Simulation summary

HSE06@PBE gives a monoclinic InGaAlN3(010) slab (Cm) (9.8 Å film) a calculated band gap of 2.35 eV.
DFT (LDA) predicts that Sb substituting for Mo (site 1 of 4) in MoSSe (P3m1) (1 in 12) (remark: doubtful: it includes the strain energy of another functional's geometry) has a substitution energy of 4.96 eV.
r2SCAN+D3(BJ)-ATM gives neutral V_{N} (site 4 of 6) in monoclinic GaAlN2 (Cm) (36-atom cell) a net spin moment of the cell of 1 μB and a largest spin moment on one atom of 0.043 μB.
DFT-PBEsol gives a monoclinic ZrTiO4(001) slab (C2/m) (19.4 Å film) an ionization potential of 8.29 eV.
DFT-PBE gives the (010) surface of WMoSi4 (Cmmm) (3.9 Å film) a surface energy of 2.32 J/m².
DFT-PBE gives a (11-20) thin film of ZrWC2 (about 9 Å thick (on the ordered crystal's own axes), with V for the outermost W) a net magnetic moment of 0.07 μB per atom.
PET-OMat-S (machine-learned potential) predicts that Ga4Al2As5N (Pm) has a volume of 21.0 Å³ per atom.
DFT-PBEsol gives Sb substituting for Ge in HfGeO4 (I41/a) (1 in 4) (remark: doubtful) a substitution energy of 2.72 eV.